DFT results

DFT-r2SCAN gives CoNiGe4 (space group R-3m) (at 2.5 GPa) (remark: without LO-TO splitting) a maximum zone-center phonon frequency (no LO-TO splitting) of 256 1/cm. DFT-PBEsol gives Al5P2AsBi2 (space group C2) (remark: doubtful) a total (electronic + ionic) dielectric constant of 14.4. DFT-PBEsol predicts that ZnAlBTe₄ (space group I-4) has a total (electronic + ionic) dielectric constant of 11.0. PBEsol+D3(BJ) gives GaAl3BAs5 (space group R3m) (remark: doubtful: it includes the strain energy of another functional's geometry) a heat of formation of -0.14 eV atom⁻¹.